{"compound": "GaN", "system": "Mg replacing Ga next to Ca replacing Ga, charge -1, spin 1/2, about Cs symmetry, nucleus: Ca with 4 N at 2.21 to 2.26 Å, part of the defect, 2.23 Å from the atom with the most spin", "method": "r2SCAN on HSE06 geometries", "remark": "the isotropic part lacks core polarization", "isotropic ⁴³Ca hyperfine coupling a [MHz]": -14.1, "anisotropic ⁴³Ca hyperfine constant b (A∥ = a + 2b) [MHz]": -7.28}
{"compound": "monoclinic HfO₂", "space_group": "P2₁/c, no. 14", "system": "interstitial H next to Ca replacing Hf, charge 0, spin 1/2, about C1 symmetry, nucleus: Ca with 1 H at 2.18 Å and 7 O at 2.21 to 2.48 Å, part of the defect, 2.48 Å from the atom with the most spin", "method": "PBEsol on HSE06 geometries", "remark": "this charge is never the stable one; the isotropic part lacks core polarization", "isotropic ⁴³Ca hyperfine coupling a [MHz]": 0.71, "anisotropic ⁴³Ca hyperfine constant b (A∥ = a + 2b) [MHz]": -1.07}
{"compound": "α-Al₂O₃", "space_group": "R-3c, no. 167", "system": "F replacing O next to Ca replacing Al, charge -1, spin 1/2, about C1 symmetry, nucleus: Ca with 5 O at 2.08 to 2.36 Å and 1 F at 2.09 Å, part of the defect, 3.23 Å from the atom with the most spin", "method": "HSE06", "remark": "this charge is never the stable one; the isotropic part lacks core polarization", "isotropic ⁴³Ca hyperfine coupling a [MHz]": -45.7, "anisotropic ⁴³Ca hyperfine constant b (A∥ = a + 2b) [MHz]": -3.78}
{"compound": "AlN", "system": "Zn replacing Al next to Ca replacing Al, charge 0, spin 1, about C1 symmetry, nucleus: Ca with 5 N at 2.17 to 2.82 Å, part of the defect, 2.23 Å from the atom with the most spin", "method": "r2SCAN on HSE06 geometries", "remark": "the isotropic part lacks core polarization", "isotropic ⁴³Ca hyperfine coupling a [MHz]": -9.08, "anisotropic ⁴³Ca hyperfine constant b (A∥ = a + 2b) [MHz]": -3.39}
{"compound": "cubic Y₂O₃", "space_group": "Ia-3, no. 206", "system": "Ge replacing Y next to Ca replacing Y, charge +2, spin 1, on the Y site with 6 O at a mean 2.28 Å and the Y site with 6 O at a mean 2.28 Å, about C1 symmetry, nucleus: Ca with 6 O at 2.30 to 2.68 Å, part of the defect, 2.38 Å from the atom with the most spin", "method": "r2SCAN on HSE06 geometries", "remark": "the isotropic part lacks core polarization", "isotropic ⁴³Ca hyperfine coupling a [MHz]": 1.50, "anisotropic ⁴³Ca hyperfine constant b (A∥ = a + 2b) [MHz]": -0.02}